DFT results

Calculations on Cmcm Nb2B3(010) on P21/c La2SiO5(100) with r2SCAN+rVV10 (remark: this method failed a lab check: work of separation) yield a work of separation of 1.85 J m⁻².

With r²SCAN, we obtain for a film of Nb3Pd on SiO2 (remark: a learned potential made the glass) an effective work function of 4.29 eV, an electrode work function (WF) after interface cleavage of 4.02 eV and a work per unit area to separate the interface without relaxation of 1.70 J m⁻².

With r2SCAN+rVV10, we obtain for TiO2-terminated cubic perovskite-structured BaTiO3(001) with a Pd(111) overlayer an interfacial separation of 2.21 Å.

Calculations on P-6m2 WC(10-10) on P4mm BaTiO3(100) with r2SCAN+rVV10 (remark: this method failed a lab check: work of separation) yield a work of separation of 1.47 J m⁻².

With r²SCAN, we obtain for La4SnSb2 in I-42d a bulk modulus of 53 GPa.

Calculations on I4/mmm Ba2SnO4(001) on I4/mmm Ca4P2O(101), fit 2 with r2SCAN+rVV10 with HSE06 band edges yield a VBO (Ba2SnO4 relative to Ca4P2O) of -3.00 eV and a CBO (Ba2SnO4 relative to Ca4P2O) of -0.615 eV.

With r2SCAN+rVV10, we obtain for Rh(100)/SrO(100), fit 2 (remark: this method failed a lab check: work of separation) a work of separation of 1.10 J m⁻².

Calculations on Pbca HfO2(010) on C2/c Y2MoO6(010) with r2SCAN+rVV10 with HSE06 band edges yield a VBO (HfO2 relative to Y2MoO6) of -0.589 eV and a CBO (HfO2 relative to Y2MoO6) of 2.09 eV.